DFT results

formula  space group  case  theory  remark  result  measured
MgZnO2  #156  (11-20)-oriented surface, 9.8 Å thin film  HSE06@PBE  -  theoretical bandgap energy 3.86 eV  Mg0.5Zn0.5O (alloy): band gap = 4.5 eV (film)
BaCaW2O8  I-4  Y substituting for Ca, 1 in 4  DFT-r2SCAN  -  total spin magnetic moment of the cell 1 μB; max. atomic spin moment ms 0.146 μB  -
NbP  I41md  (110) surface, 7.1 Å film  PET-OMAD-S (machine-learned potential)  -  surface energy γ 2.39 J/m²  -
InGa2Sb3  #44  -  DFT-PBEsol  doubtful  elastic-constant Debye temperature TD 224.8 K  -
WMoCo6  #187  substitutional Ni impurity at the Co site (site 1 of 2), 16.7% Ni doping  DFT-PBE  -  density of electronic states g(E) within roughly 0.4 eV on either side of the Fermi level 0.944 states/eV per atom; degree of spin polarisation around EF -5.18 %; total spin magnetic moment of the cell 0.947 μB; max. atomic spin moment ms 0.287 μB  -
HgSO4  -  substitutional Ga impurity at the Hg site in a sheet, 1/4 substitution  HSE06@PBE  doubtful  ionization potential 7.05 eV  -
Heusler TiFe2Sn  #225  -  DFT-r2SCAN  -  formation enthalpy -0.07 eV atom⁻¹  -
WNb  #65  (1 0 0)-oriented surface, 11.2 Å thin film  PET-OMat-S (machine-learned potential)  -  surface energy γ 3.06 J/m²  -
RuCoCu2  #156  -  PET-OMat-S (machine-learned potential)  without LO-TO splitting  highest-frequency Γ mode without LO–TO splitting 270 cm-1  -
Ti2NbN3  #139  (0 0 1)-oriented surface, 6.5 Å thin film  DFT-PBEsol  doubtful: it includes the strain energy of another functional's geometry  surface energy γ 1.74 J/m²  -
Cu2ZnHfS4  I-4  Ag substituting for Cu (site 1 of 2), 1 in 8  DFT-PBE  -  ΔE_sub 0.27 eV  -
Pb2SnS2Te  #156  (11-20)-oriented surface, 4.3 Å thin film  DFT-PBE  -  surface energy γ 0.14 J/m²  -
YB12  #225  -  DFT-PBEsol  -  a 7.457 Å; ρ_calc 3.502 g/cm³; nearest-neighbor distance averaged over all atoms 1.794 Å; shortest nearest-neighbor distance 1.712 Å  a = 7.502 Å (cubic), density = 3.444 g/cm³ (UB12 type, powder, X-ray density)
Sr4Sn2BiSbP4  #42  substitutional Ca impurity at the Sr site (next to 5 P and 1 Sn), 1/8 substitution  PET-OMat-S (machine-learned potential)  -  ΔE_sub 0.15 eV  -
thorutite (ThTi2O6)  -  (0 1 0)-oriented surface, 7.6 Å thin film  DFT-PBEsol  -  theoretical bandgap energy 3.10 eV  -
SnSiO4  #31  (1 0 0)-oriented surface, 4.4 Å thin film  SevenNet-l3i5 (machine-learned potential)  -  surface energy γ 1.31 J/m²  -
Ga2O3  -  (100) film, about 12 Å thick, with Al for the outermost Ga  HSE06@PBE  -  E_vac − E_CBM 3.75 eV  -
Pt5InAs  #123  neutral In antisite on the As site, 28-atom supercell, elemental reference states  DFT-PBE  -  defect formation energy 0.80 eV  -
RuCS  #31  (1 0 0)-oriented surface, 4.3 Å thin film  DFT-PBE  -  nearest-neighbor distance averaged over all atoms 1.837 Å; extent of the slab's atomic coordinates along the surface normal 3.612 Å; shortest nearest-neighbor distance 1.736 Å  -
BiSc3Se2Te3S  -  two-dimensional (2D) nanosheet  DFT-PBE  -  nearest-neighbor distance averaged over all atoms 2.732 Å; distance between the outermost atomic planes 6.930 Å; a 4.022 Å; cell parameter along the b axis 7.084 Å; average distance d_avg from Te to the 3 nearest atoms 2.907 Å; average distance d_avg from S to the 3 nearest atoms 2.519 Å  -
Ta3NbSe16I2  F222  -  DFT-PBEsol  -  formation enthalpy -0.58 eV atom⁻¹  -
ZrHf2TiO8  #6  -  DFT-PBE  -  cell volume per atom 19.8 A^3/atom  -
Cd7HgSe6Te2  Amm2  Cl substituting for Se (site 4 of 4), 1 in 12  DFT-PBEsol  -  a 4.413 Å; cell parameter along the b axis 17.53 Å; cell length c 12.41 Å; mean dopant–neighbour distance over the 4 closest atoms 2.805 Å; per-atom volume change ΔV/V0 1.242 %  -
MnFe2  #164  (0001)-oriented surface, 9.7 Å thin film  DFT-PBE  doubtful  density of electronic states g(E) within roughly 0.2 eV on either side of the Fermi level 1.231 states/eV per atom; degree of spin polarisation around EF -12.27 %; max. atomic spin moment ms 2.719 μB  -